With PBEsol, we obtain for the AlZnNi4Hf2 (10-10) surface (P-3m1, #164) (film thickness 10.5 Å) a surface energy σ of 2.64 J m-2. With HSE06, we obtain for a neutral Sc vacancy defect (Vac_Sc) (site 2 of 3) in Sc5YN6 (P4/mmm, #123) (48-atom supercell) (remark: doubtful: the moment doesn't fit the electron count, so bands are partly filled on this k-mesh) a computed largest gap near E_F of 0.601 eV, a computed energy gap between occupied and unoccupied states of 0.000 eV, a net magnetic moment of the simulation cell (spin only) of 1.75 μ_B and a highest spin magnetic moment among all atomic sites of 0.238 μ_B.